DFT results

formula & space group & case & method & remark & result \\
\hline
thorium digermanide & Cmmm & (100) surface plane, 6.0 Å film & r²SCAN & - & mean density of states in a window of roughly ±0.2 eV centred on E_F 0.858 states/eV per atom \\
rhodium metal & Fm-3m & (111) surface plane, 6.6 Å film & GGA-PBE & - & mean density of states in a window of roughly ±0.2 eV centred on E_F 1.746 states/eV per atom \\
Au1 Pb4 Rh1 & I422 & - & GGA-PBEsol & - & mean density of states in a window of roughly ±0.2 eV centred on E_F 0.514 states/eV per atom \\
hcp Ru & P63/mmc & (0001) surface, 8.5 Å film & r²SCAN & - & mean density of states in a window of roughly ±0.2 eV centred on E_F 1.164 states/eV per atom \\
TaNbTc2 & Fm-3m & (110) surface, 4.5 Å film & GGA-PBE & doubtful & mean density of states in a window of roughly ±0.2 eV centred on E_F 0.958 states/eV per atom \\
FeB-type titanium monosilicide & - & (001) surface plane, 5.0 Å film & GGA-PBEsol & - & mean density of states in a window of roughly ±0.2 eV centred on E_F 1.225 states/eV per atom \\
Co1 Ni1 Si2 Zr1 & I-4m2 & (100) surface plane, 5.6 Å film & GGA-PBEsol & - & mean density of states in a window of roughly ±0.2 eV centred on E_F 0.965 states/eV per atom; spin polarization around the Fermi energy -5.91 %; maximum atom-resolved spin moment 0.246 μB \\
4Ha-niobium diselenide & - & 2D form, 1 layer & LDA & - & mean density of states in a window of roughly ±0.2 eV centred on E_F 0.888 states/eV per atom \\
Si6 Ta2 Ti1 & C222 & - & vdW-DF2 & - & mean density of states in a window of roughly ±0.2 eV centred on E_F 0.239 states/eV per atom \\
fcc copper & - & (311) surface plane, 7.5 Å film & LDA & - & mean density of states in a window of roughly ±0.2 eV centred on E_F 0.335 states/eV per atom \\
Ir1 Ru1 & P-6m2 & (11-20) surface plane, 9.5 Å film & LDA & - & mean density of states in a window of roughly ±0.2 eV centred on E_F 1.377 states/eV per atom \\
V2CO & R-3m & (11-20) surface, 8.8 Å film & GGA-PBEsol & - & mean density of states in a window of roughly ±0.2 eV centred on E_F 0.653 states/eV per atom \\
Ga2 Li3 & R-3m & (0001) surface plane, 4.6 Å film & GGA-PBEsol & - & mean density of states in a window of roughly ±0.2 eV centred on E_F 0.523 states/eV per atom \\
Li2AgGe & Fm-3m & (110) surface, 4.4 Å film & LDA & - & mean density of states in a window of roughly ±0.2 eV centred on E_F 0.458 states/eV per atom \\
Fe1 Ni1 & Cccm & (001) surface plane, 8.7 Å film & GGA-PBE & - & mean density of states in a window of roughly ±0.2 eV centred on E_F 0.999 states/eV per atom; spin polarization around the Fermi energy -68.51 %; maximum atom-resolved spin moment 2.947 μB \\
ordered Hf0.5Ti0.5N & P4/mmm & (110) surface plane, 8.7 Å film & LDA & - & mean density of states in a window of roughly ±0.2 eV centred on E_F 0.448 states/eV per atom \\
ordered PtGe0.5Si0.5 & - & (100)-cut slab, about 7 Å thick ({110} on the underlying tetragonal axes) & GGA-PBEsol & - & mean density of states in a window of roughly ±0.2 eV centred on E_F 0.262 states/eV per atom \\
zirconium triselenide & P21/m & 2D form, 2 layers & LDA & doubtful & mean density of states in a window of roughly ±0.2 eV centred on E_F 0.100 states/eV per atom \\
Nb1 P3 Ta2 & Amm2 & - & GGA-PBEsol & - & mean density of states in a window of roughly ±0.2 eV centred on E_F 0.165 states/eV per atom \\
As1 N1 Ru1 & Pmn21 & (100) surface plane, 4.2 Å film & r²SCAN & doubtful & mean density of states in a window of roughly ±0.2 eV centred on E_F 0.228 states/eV per atom \\
NaCl-type thorium mononitride & - & (001) surface plane, 10.2 Å film & r²SCAN+rVV10 & - & mean density of states in a window of roughly ±0.2 eV centred on E_F 0.405 states/eV per atom \\
palladium diselenide & Pa-3 & (110) surface plane, 9.0 Å film & optB88-vdW & - & mean density of states in a window of roughly ±0.2 eV centred on E_F 0.556 states/eV per atom \\
Cr2 Hf1 & P63/mmc & (10-10) surface plane, 13.0 Å film & GGA-PBEsol & - & mean density of states in a window of roughly ±0.2 eV centred on E_F 1.020 states/eV per atom \\
Ag2 Cu1 Sn1 & Pmn21 & (100) surface plane, 9.2 Å film & r²SCAN & - & mean density of states in a window of roughly ±0.2 eV centred on E_F 0.229 states/eV per atom \\
osmium dioxide & P42/mnm & (001) surface plane, 8.0 Å film & GGA-PBEsol & - & mean density of states in a window of roughly ±0.2 eV centred on E_F 0.457 states/eV per atom \\
Ag1 Cu2 Sn1 & P21/m & (100) surface plane, 10.0 Å film & PBE+D3(BJ) & - & mean density of states in a window of roughly ±0.2 eV centred on E_F 0.349 states/eV per atom \\
Al1 Si1 Sr1 & P-6m2 & (11-20) surface plane, 8.5 Å film & r²SCAN & - & mean density of states in a window of roughly ±0.2 eV centred on E_F 0.432 states/eV per atom \\
Ba2N & R-3m & - & rev-vdW-DF2 & - & mean density of states in a window of roughly ±0.2 eV centred on E_F 0.637 states/eV per atom; average electron speed at the Fermi level 2.778 10⁵ m/s \\
Pt1 Si2 Ti1 & Pmn21 & - & WC & - & mean density of states in a window of roughly ±0.2 eV centred on E_F 0.376 states/eV per atom \\
Ti & Fm-3m & (110) surface, 10.0 Å film & GGA-PBE & - & mean density of states in a window of roughly ±0.2 eV centred on E_F 1.617 states/eV per atom \\
ordered Si1.5Ge0.5C & Imm2 & (100) surface plane, 4.8 Å film & r²SCAN & - & mean density of states in a window of roughly ±0.2 eV centred on E_F 0.459 states/eV per atom \\
bcc tungsten & - & (111) surface plane, 5.5 Å film & GGA-PBE & - & mean density of states in a window of roughly ±0.2 eV centred on E_F 0.818 states/eV per atom \\